Computed values

With scalar-relativistic Hartree-Fock, we obtain for an isolated pair of neutral Os and Hg atoms (lowest electronic state found, relative to the separate atoms) (remark: not checked against measurements; lacks spin-orbit coupling, which matters here) an interaction energy at a separation of 2 Å of 6.697 eV, an interaction energy at a separation of 2.2 Å of 3.080 eV, an interaction energy at a separation of 2.4 Å of 1.550 eV and an interaction energy at a separation of 2.6 Å of 0.945 eV.
With scalar-relativistic PBE0, we obtain for an isolated pair of neutral La and Re atoms (lowest electronic state found, relative to the separate atoms) (remark: not checked against measurements; lacks spin-orbit coupling, which matters here) an interaction energy at a separation of 1.8 Å of 1.874 eV, an interaction energy at a separation of 2 Å of -2.232 eV and an interaction energy at a separation of 2.2 Å of -3.383 eV.